Calculated properties

When monoclinic ordered Sc0.25Ga0.375Al0.375N [Pm] is calculated with sX-LDA, the theoretical widest gap near the Fermi level is 3.683 eV and the theoretical gap between filled and empty levels is 3.683 eV.
We ran AM05 on Zr5Pb3As [P63/mcm] and found that its density of states within about 0.4 eV of the Fermi level is 0.530 states/eV per atom.
When monoclinic Mg6SSe5 [C2/m] is calculated with PBEsol, the energy of formation is -1.30 eV per atom.
We ran SCAN+rVV10 on a Sn atom occupying a Si lattice site in Cr3Si-type trimolybdenum silicide (substituted fraction x = 1/8) and found that its density of states within about 0.4 eV of the Fermi level is 0.468 states/eV per atom.
We ran r2SCAN on tetragonal V-Mn-Co compound V2MnCo9 [P4/mmm] (remark: doubtful) and found that its density of states within about 0.4 eV of the Fermi level is 0.845 states/eV per atom, its spin polarisation near the Fermi level is -53.08 % and its largest spin moment on one atom is 3.133 μB.
When a P atom occupying an O lattice site (next to 1 In and 2 Ta) in wolframite indium tantalate [P2/c] (P doping level: 6.25%) is calculated with r2SCAN, the lattice constant a is 4.879 Å, the lattice constant b is 5.937 Å, the lattice constant c is 5.286 Å, the mean distance from the doped site to its 3 nearest neighbours is 2.435 Å and the change in volume per atom is 5.306 %.
We ran r2SCAN+rVV10 on orthorhombic iron nickel boride FeNi3B2 [Fmm2] and found that its net moment is 0.48 μB per atom.
When the rhombohedral silver aluminum selenide (10-10) surface [R-3m] (6.4 Å thin film) is calculated with TPSS (remark: doubtful: the gap is so narrow that the bands may be crossed or inverted), the theoretical band gap is 0.14 eV. Experiment gives bulk AgAlSe2 (chalcopyrite, I-42d) a band gap of 2.55 eV.